## Cs2AgYF6 in Fm-3m, cubic
r2SCAN results
main component Vzz of the EFG tensor at Cs: 0.00 ×10²¹ V/m²
main component Vzz of the EFG tensor at Ag: 0.00 ×10²¹ V/m²
main component Vzz of the EFG tensor at Y: 0.00 ×10²¹ V/m²
main component Vzz of the EFG tensor at F: 2.53 ×10²¹ V/m²
asymmetry parameter η of the F EFG tensor: 0.00

## Sc5TiIn6 in Immm, orthorhombic
r2SCAN results
Sc 3d partial density of states at the Fermi level per eV per Sc atom: 0.76
Ti 3d partial density of states at the Fermi level per eV per Ti atom: 0.50
In 5s partial density of states at the Fermi level per eV per In atom: 0.023
In 5p partial density of states at the Fermi level per eV per In atom: 0.16

## Ti2PdC in R3m, rhombohedral
r2SCAN results
wavelength of the reflectance dip: 460 nm
reflectivity at the dip wavelength: 41 %

## CaLaIr in Pnma, orthorhombic
r2SCAN results
mean Bader atomic volume of calcium: 15.8 Å^3
mean Bader atomic volume of lanthanum: 24.7 Å^3
mean Bader atomic volume of iridium: 39.9 Å^3

## KGaUBr6 in P-31c, trigonal
r²SCAN+U results
U 5f orbital occupancy per atom: 2.8
occupied U 5f band center relative to the valence band maximum: -0.99 eV
Br 4p orbital occupancy per atom: 5.3
occupied Br 4p band center relative to the valence band maximum: -2.15 eV

## Sr3Ga2Si3 in Cmcm
r2SCAN results
mean Bader atomic volume of strontium: 20.5 Å^3
mean Bader atomic volume of gallium: 24.9 Å^3
mean Bader atomic volume of silicon: 29.6 Å^3

## Tl2BaWF8 in P-1
r²SCAN+U shifted to the HSE06 gap results
computed onset–gap separation (E_onset − E_gap): 0.04 eV
energy at which direct absorption first reaches 10 per micrometre: 4.62 eV
589 nm absorption coefficient due to k-conserving transitions: 0.00 per μm
photovoltaic efficiency limit of a 0.5 μm film from direct optical transitions: 6.5 %

## BaSr2Te3 in Immm, orthorhombic
HSE06 results
computed direct gap Eg^dir: 2.87 eV
computed Eg (with SOC): 2.08 eV
computed smallest same-k valence-to-conduction gap with SOC: 2.71 eV

## Pr6Pd13Cd4 in Im-3m, cubic
r2SCAN results
wavelength of the reflectance dip: 410 nm
reflectivity at the dip wavelength: 45 %

## ordered Ti2In0.5Al0.5 in C2/m, monoclinic
r2SCAN results
mean Bader atomic volume of titanium: 14.9 Å^3
mean Bader atomic volume of indium: 24.8 Å^3
mean Bader atomic volume of aluminum: 21.0 Å^3

## KPd2Sb2 in C2/m, monoclinic, 121Sb Mössbauer spectrum
r²SCAN+rVV10 results
isomer shift (IS) at the Sb site relative to InSb: -0.37 mm/s
Mössbauer quadrupole coupling of antimony: -9.81 mm/s
main component Vzz of the EFG tensor at Sb: 22.4 ×10²¹ V/m²
asymmetry parameter η of the Sb EFG tensor: 0.03

## SrPd(PO4)2 in C2/c
r2SCAN results
stiffness coefficient c46: 16.8 GPa

## CaAg5SbO6 in P-31c
r2SCAN results
mean Bader atomic volume of silver: 18.2 Å^3
mean Bader atomic volume of calcium: 11.6 Å^3
mean Bader atomic volume of antimony: 9.2 Å^3
mean Bader atomic volume of oxygen: 12.5 Å^3

## Rh2MoO6 in P4_2/mnm, tetragonal
r2SCAN results
avg. Bader charge (Rh): 1.53 e
avg. Bader charge (Mo): 2.77 e
avg. Bader charge (O): -0.97 e

## Sc3Pd2Ga in P4/mmm, tetragonal
r2SCAN results
Sc 3d partial density of states at the Fermi level per eV per Sc atom: 0.73
Pd 4d partial density of states at the Fermi level per eV per Pd atom: 0.25
Ga 4s partial density of states at the Fermi level per eV per Ga atom: 0.031
Ga 4p partial density of states at the Fermi level per eV per Ga atom: 0.38

## CsEuS2 in P6_3/mmc, hexagonal
r²SCAN+rVV10 results
B/G: 1.85
longitudinal speed of sound: 3.77 km/s
S-wave velocity VS: 2.11 km/s
average acoustic velocity: 2.35 km/s
Debye temperature: 225 K
minimum lattice thermal conductivity: 0.46 W m-1 K-1